Formula & Space group & System & Theory & Remark & Result \\
\hline
CdHgMgS₃ & - & (010)-oriented slab, ~8 Å thick ({100} of the parent tetragonal lattice) & HISS & - & VBM depth below vacuum 6.83 eV \\
Al₆CoRh₂Ru₃ & Cmmm, No. 65 & neutral ruthenium vacancy (V_Ru) (site 1 of 2), 36-atom supercell, elemental reference states & r2SCAN & doubtful & ΔEf 1.90 eV \\
At₄MgSn & C2/m, No. 12 & freestanding sheet, thickness 1 layer & HISS+SOC & - & conduction band minimum below the vacuum level 3.31 eV \\
1T-platinum disulfide & - & ruthenium replacing platinum (Ru_Pt), site fraction 1/9 & PBEsol & - & calculated E_gap (HOMO-LUMO) 0.000 eV \\
ScSe2 & P-1 & sheet, 2 layers & rVV10 & - & energy of cleavage 0.44 J/m^2 \\
AlZnZr₂ & - & (010)-oriented slab, slab thickness of about 8 Å, indexed in the ordered cell, Al atoms nearest the surface replaced with Ga & PBEsol & - & near-Fermi-level density of states (DOS, window half-width ≈ 0.2 eV) 1.296 states/eV per atom \\
Ag₃As₂FrRb₂ & R3̄m, No. 166 & - & r2SCAN & - & lattice parameter along the a axis 6.269 Å; cell parameter along the c axis 22.07 Å \\
Ge₃Si₈Sn₃ & R3m, No. 160 & neutral tin vacancy (V_Sn) (site 1 of 3), calculated in a cell of 42 atoms & LDA & - & calculated E_gap (HOMO-LUMO) 0.000 eV \\
Ta4Ru5Zn & P4/mmm & neutral H interstitial, 40-atom cell & r2SCAN & - & near-Fermi-level density of states (DOS, window half-width ≈ 0.4 eV) 0.720 states/eV per atom \\
AlCsSe₂(1 1 0) & Ama2, No. 40 & 11.0 Å slab & N12-SX & - & calculated energy gap 3.32 eV \\
S₈Ti₃V & Immm, No. 71 & - & PBEsol & doubtful: the cell and its end members may not have kept one structure & formation energy referenced to the P42/mnm phases of TiS₂ and VS₂ 13.51 meV per atom \\
Pb5S4Se & I4/m & - & AM05 & doubtful: it includes the strain energy of another functional's geometry & heat of formation -0.57 eV/atom \\
Bi₅In₂Ni₄Sn & P4̄2m, No. 111 & - & PBEsol & - & bulk modulus K 83 GPa \\
Na₂Ni₂S₄Ti(0 1 0) & C2/m, No. 12 & 5.2 Å slab & HSE06 & doubtful & conduction band minimum below the vacuum level 3.54 eV \\
FePtCu & Imm2 & (100) surface, 6.7 Å film & AM05 & - & net magnetic moment μ 1.13 Bohr magnetons per atom \\
Cs2HgSnTe4 & I-42m & (100) surface, 13.5 Å film & HSE06 & - & VBM depth below vacuum 5.56 eV \\